Computed values

PET-OMat-S+D3(BJ) (machine-learned potential) predicts that BiSbSe2Te [R3m] has an arithmetic mean of the Voigt and Reuss shear moduli of 16.40 GPa, a VRH-averaged elastic modulus E of 42.02 GPa, a C11 of 65.55 GPa, a C12 of 17.93 GPa, a C13 of 25.66 GPa and a C33 of 32.46 GPa.
PET-OMat-S (machine-learned potential) gives wurtzite InP [P63mc] an arithmetic mean of the Voigt and Reuss shear moduli of 31.41 GPa, a VRH-averaged elastic modulus E of 79.72 GPa, a C11 of 102.1 GPa, a C12 of 41.41 GPa, a C13 of 27.71 GPa and a C33 of 120.0 GPa. In the lab, InP (F-43m) shows a shear modulus of 34 GPa and a Young's modulus of 89 GPa.
DFT-PBE predicts that the cadmium mercury zinc sulfide CdHg3Zn2S6 [P3m1] has an arithmetic mean of the Voigt and Reuss shear moduli of 18.84 GPa, a VRH-averaged elastic modulus E of 50.75 GPa, a C11 of 77.32 GPa, a C12 of 43.95 GPa and a C13 of 38.76 GPa.
MACE-MPA-0 (machine-learned potential) predicts that TaNbP2 [C2/m] has an arithmetic mean of the Voigt and Reuss shear moduli of 63.84 GPa, a VRH-averaged elastic modulus E of 167.3 GPa, a Poisson's ratio (Voigt–Reuss–Hill average) of 0.311, a longitudinal sound speed in the polycrystalline material of 5.210 km/s, a polycrystalline transverse sound velocity of 2.731 km/s and a Debye temperature from elastic constants of 358.8 K.
DFT (LDA) predicts that GeS2 [P42/nmc] has an arithmetic mean of the Voigt and Reuss shear moduli of 21.31 GPa and a VRH-averaged elastic modulus E of 54.54 GPa. In experiments on GeS2 (amorphous), the shear modulus is 8.9 GPa and the Young's modulus is 20 GPa.
PET-OMat-S (machine-learned potential) predicts that Fe3Co2Ni [P4/mmm] has an arithmetic mean of the Voigt and Reuss shear moduli of 51.70 GPa, a VRH-averaged elastic modulus E of 140.5 GPa, a C11 of 187.8 GPa, a C12 of 147.2 GPa, a C13 of 159.0 GPa and a C33 of 190.8 GPa.
DFT-PBEsol gives In5GaP5Sb [P3m1] an arithmetic mean of the Voigt and Reuss shear moduli of 29.35 GPa, a VRH-averaged elastic modulus E of 76.07 GPa, a C11 of 103.2 GPa, a C12 of 43.59 GPa, a C13 of 34.37 GPa and a C33 of 128.4 GPa.
DFT-PBE gives the magnesium zinc oxide MgZnO2 [Pmn21] an arithmetic mean of the Voigt and Reuss shear moduli of 43.60 GPa and a VRH-averaged elastic modulus E of 116.9 GPa.
PET-OMat-S (machine-learned potential) predicts that TaSiC2 [P3m1] has an arithmetic mean of the Voigt and Reuss shear moduli of 68.33 GPa, a VRH-averaged elastic modulus E of 183.5 GPa, a C11 of 341.0 GPa, a C12 of 109.1 GPa, a C13 of 118.6 GPa and a C33 of 377.7 GPa.
DFT-PBE predicts that spinel Cd2SnO4 has an arithmetic mean of the Voigt and Reuss shear moduli of 35.41 GPa, a VRH-averaged elastic modulus E of 97.06 GPa, a ΔE (vs. Pbam phase) of 96.58 meV per atom, a Poisson's ratio (Voigt–Reuss–Hill average) of 0.370, a longitudinal sound speed in the polycrystalline material of 5.081 km/s and a polycrystalline transverse sound velocity of 2.305 km/s.
DFT (LDA) predicts that zinc blende CdS has an arithmetic mean of the Voigt and Reuss shear moduli of 18.64 GPa, a VRH-averaged elastic modulus E of 51.81 GPa, a C11 of 91.58 GPa, a C12 of 71.93 GPa and a C44 of 28.57 GPa. In experiments on CdS (hexagonal, P63mc), the shear modulus is 15 GPa (293 K, polycrystal average from single-crystal data) and the Young's modulus is 42 GPa (polycrystal, 293 K).
PET-MAD-S 1.6 (machine-learned potential) gives Ge9C [Cm] an arithmetic mean of the Voigt and Reuss shear moduli of 49.36 GPa, a VRH-averaged elastic modulus E of 121.5 GPa, a Poisson's ratio (Voigt–Reuss–Hill average) of 0.231, an empirically estimated Vickers hardness of 7.453 GPa, a longitudinal sound speed in the polycrystalline material of 5.089 km/s and a polycrystalline transverse sound velocity of 3.009 km/s.
PET-MAD-S 1.6+D3(BJ) (machine-learned potential) gives AsSbSeTe2 [R3m] an arithmetic mean of the Voigt and Reuss shear moduli of 18.07 GPa, a VRH-averaged elastic modulus E of 45.60 GPa, a C11 of 71.00 GPa, a C12 of 21.46 GPa, a C13 of 19.89 GPa and a C33 of 37.18 GPa.
SevenNet-0 (machine-learned potential) predicts that the sodium thallium zinc fluoride NaTlZn2F6 [Pmm2] has an arithmetic mean of the Voigt and Reuss shear moduli of 25.58 GPa, a VRH-averaged elastic modulus E of 67.66 GPa, a Poisson's ratio (Voigt–Reuss–Hill average) of 0.323, a longitudinal sound speed in the polycrystalline material of 4.203 km/s, a polycrystalline transverse sound velocity of 2.150 km/s and a Debye temperature from elastic constants of 296.4 K.
PET-OMat-S (machine-learned potential) gives In4PAs2Sb [Pmm2] an arithmetic mean of the Voigt and Reuss shear moduli of 24.72 GPa, a VRH-averaged elastic modulus E of 62.99 GPa, a Poisson's ratio (Voigt–Reuss–Hill average) of 0.274, an empirically estimated Vickers hardness of 3.733 GPa, a longitudinal sound speed in the polycrystalline material of 3.907 km/s and a polycrystalline transverse sound velocity of 2.180 km/s.
PET-OMAD-S+D3(BJ) (machine-learned potential) predicts that the indium gallium telluride In3GaTe4 [Cm] has an arithmetic mean of the Voigt and Reuss shear moduli of 15.51 GPa and a VRH-averaged elastic modulus E of 39.82 GPa.
PET-OMat-S (machine-learned potential) gives the lutetium cobalt phosphide LuCo3P2 [P6/mmm] an arithmetic mean of the Voigt and Reuss shear moduli of 86.85 GPa, a VRH-averaged elastic modulus E of 223.6 GPa, a C11 of 288.1 GPa, a C12 of 94.09 GPa, a C13 of 113.9 GPa and a C33 of 374.4 GPa.
PET-OMAD-S (machine-learned potential) predicts that La2Rh2Li intermetallic [P4/mbm] has an arithmetic mean of the Voigt and Reuss shear moduli of 18.36 GPa, a VRH-averaged elastic modulus E of 50.55 GPa, a C11 of 79.28 GPa, a C12 of 61.33 GPa, a C13 of 55.51 GPa and a C33 of 119.0 GPa.
PET-MAD-S 1.6 (machine-learned potential) predicts that Hf5SiN8 [R-3m] has an arithmetic mean of the Voigt and Reuss shear moduli of 94.22 GPa, a VRH-averaged elastic modulus E of 246.8 GPa, a C11 of 399.4 GPa, a C12 of 153.5 GPa, a C13 of 127.3 GPa and a C33 of 338.6 GPa.
MACE-MPA-0 (machine-learned potential) gives the lithium copper hydride LiCuH2 [P4/mmm] an arithmetic mean of the Voigt and Reuss shear moduli of 39.86 GPa, a VRH-averaged elastic modulus E of 99.94 GPa, a C11 of 153.7 GPa, a C12 of 62.35 GPa, a C13 of 28.57 GPa and a C33 of 93.07 GPa.
PET-OMat-S (machine-learned potential) predicts that the lithium sodium copper sulfide LiNa2CuS2 [P-6m2] has an arithmetic mean of the Voigt and Reuss shear moduli of 23.77 GPa, a VRH-averaged elastic modulus E of 59.48 GPa, a C11 of 109.0 GPa, a C12 of 41.40 GPa, a C13 of 18.10 GPa and a C33 of 39.66 GPa.
PET-OMAD-S+D3(BJ) (machine-learned potential) gives the zinc indium selenide ZnIn2Se4 [Aem2] an arithmetic mean of the Voigt and Reuss shear moduli of 21.38 GPa, a VRH-averaged elastic modulus E of 54.52 GPa, a maximum zone-centre vibrational frequency of the computational cell of 229.2 cm-1, a total energy with respect to the I-4-ordered phase of 8.525 meV per atom, a Poisson's ratio (Voigt–Reuss–Hill average) of 0.275 and a longitudinal sound speed in the polycrystalline material of 3.455 km/s.
PET-OMat-S (machine-learned potential) gives the indium gallium aluminum arsenide In2GaAl2As5 [Imm2] an arithmetic mean of the Voigt and Reuss shear moduli of 32.36 GPa and a VRH-averaged elastic modulus E of 81.72 GPa.
EAM (force field) gives Ta2W2Mo3 intermetallic [C2/m] an arithmetic mean of the Voigt and Reuss shear moduli of 113.7 GPa, a VRH-averaged elastic modulus E of 297.1 GPa, a Poisson's ratio (Voigt–Reuss–Hill average) of 0.306, a longitudinal sound speed in the polycrystalline material of 5.242 km/s, a polycrystalline transverse sound velocity of 2.771 km/s and a Debye temperature from elastic constants of 363.8 K.
MACE-MPA-0 (machine-learned potential) gives the aluminum tantalum oxide AlTaO4 [I-4m2] an arithmetic mean of the Voigt and Reuss shear moduli of 72.39 GPa, a VRH-averaged elastic modulus E of 190.9 GPa, a C11 of 354.9 GPa, a C12 of 122.3 GPa, a C13 of 126.9 GPa and a C33 of 190.3 GPa.
r2SCAN+D3(BJ) gives the indium gallium aluminum arsenide In2GaAlAs4 [Pmm2] an arithmetic mean of the Voigt and Reuss shear moduli of 36.64 GPa, a VRH-averaged elastic modulus E of 93.21 GPa, a Poisson's ratio (Voigt–Reuss–Hill average) of 0.272, an empirically estimated Vickers hardness of 5.532 GPa and a longitudinal sound speed in the polycrystalline material of 4.759 km/s.
WC predicts that Ga2PAs [P3m1] has an arithmetic mean of the Voigt and Reuss shear moduli of 46.52 GPa, a VRH-averaged elastic modulus E of 115.9 GPa, a C11 of 142.4 GPa, a C12 of 47.64 GPa and a C13 of 33.27 GPa.
SevenNet-l3i5 (machine-learned potential) predicts that Co3NiGeSi3 [Pm] (remark: doubtful: it relaxed to a cell whose proportions differ from the given one's by over 8%) has an arithmetic mean of the Voigt and Reuss shear moduli of 59.94 GPa, a VRH-averaged elastic modulus E of 160.7 GPa, a Poisson's ratio (Voigt–Reuss–Hill average) of 0.341, a longitudinal sound speed in the polycrystalline material of 6.087 km/s, a polycrystalline transverse sound velocity of 2.991 km/s and a Debye temperature from elastic constants of 434.9 K.
PET-OMat-S (machine-learned potential) gives Pt3NiGe2Si2 [Pm] an arithmetic mean of the Voigt and Reuss shear moduli of 53.51 GPa and a VRH-averaged elastic modulus E of 143.3 GPa.
MACE-MPA-0 (machine-learned potential) predicts that AuBiP2O7 [C2] has an arithmetic mean of the Voigt and Reuss shear moduli of 20.07 GPa, a VRH-averaged elastic modulus E of 54.19 GPa, a Poisson's ratio (Voigt–Reuss–Hill average) of 0.350, a longitudinal sound speed in the polycrystalline material of 3.841 km/s, a polycrystalline transverse sound velocity of 1.845 km/s and a Debye temperature from elastic constants of 251.3 K.
PET-MAD-S 1.6 (machine-learned potential) gives the gallium aluminum nitride GaAl2N3 [P3m1] an arithmetic mean of the Voigt and Reuss shear moduli of 124.5 GPa, a VRH-averaged elastic modulus E of 307.9 GPa, a C11 of 399.5 GPa, a C12 of 109.9 GPa, a C13 of 73.62 GPa and a C33 of 437.7 GPa.
MACE-MPA-0 (machine-learned potential) gives MnCo2NiB4 [Pm] an arithmetic mean of the Voigt and Reuss shear moduli of 124.3 GPa, a VRH-averaged elastic modulus E of 317.5 GPa, a Poisson's ratio (Voigt–Reuss–Hill average) of 0.277, a longitudinal sound speed in the polycrystalline material of 7.473 km/s, a polycrystalline transverse sound velocity of 4.148 km/s and a Debye temperature from elastic constants of 690.8 K.